Ti on Mo's site beside O on S's site in free-standing monolayer 2H-MoS2
functional: HSE06
remark: not checked against measurements
pairing energy (neutral pair from neutral constituents, energy cost of separating the pair): 0.44 eV

Nb_W with an adjacent S vacancy in freestanding single-layer 2H-WS2
functional: r²SCAN+rVV10
remark: not checked against measurements
pairing energy (neutral pair from neutral constituents, energy cost of separating the pair): 0.09 eV

Re on W's site beside O on Se's site in free-standing monolayer 2H-WSe2
functional: rev-vdW-DF2
remark: not checked against measurements
pairing energy (neutral pair from neutral constituents, energy cost of separating the pair): -0.16 eV

Ta_Mo with an adjacent Te vacancy in freestanding single-layer 2H-MoTe2
functional: HSE06
remark: not checked against measurements
pairing energy (neutral pair from neutral constituents, energy cost of separating the pair): 0.22 eV